DFT results

Crystal	Space group	Case	Functional	Result
Ni2LaO4	C2/c, monoclinic	-	hybrid DFT (HSE06)	theoretical max. energy gap near EF 0.464 eV; theoretical ε(lowest unoccupied) − ε(highest occupied) 0.019 eV; highest spin moment of any atom 0.515 μB
BaPt4Ge12	Im-3	-	HSE12s	DOS within ~0.4 eV of EF 0.421 states/eV per atom
InCsBr3	P-1, triclinic	-	PET-OMAD-S (machine-learned potential)	volume per atom 41.6 Å3/atom
Zr5Te4	I4/m, tetragonal	substitutional Re impurity at the Zr site (12-fold site), 1 out of 15	hybrid DFT (HSE06)	DOS within ~0.4 eV of EF 0.417 states/eV per atom